Simulation summary

α-cristobalite SiO₂(101) surface with 4.9 single silanol groups per nm², band of the O-H stretch of hydrogen-bonded OH bonded to Si (one mode per cell) at the reacting site after the step O-MoOCl3* + H2O → O-MoOCl2(OH)* + HCl (earlier: MoOCl4 binds at O-H and loses Cl as HCl), computational cell 1.6 nm² in area by DFT (PBEsol) (remark: not checked against measurements; the product may have lower forms; rough, from few k-points) => in-plane IR intensity per cell (x + y) 1200 km/mol